## intermetallic TiCoBi (F4̄3m)
PBEsol results
effective mass of electrons: 2.04 m_0

## MgGeO₃ (R32)
PBEsol results
effective mass of electrons: 0.30 m_0

## rubidium lead rhodium fluoride RbPbRhF₆ (F4̄3m), at a pressure of 4 GPa
LDA results
effective mass of electrons: 0.88 m_0

## POF (P2₁)
LDA results
effective mass of electrons: 1.01 m_0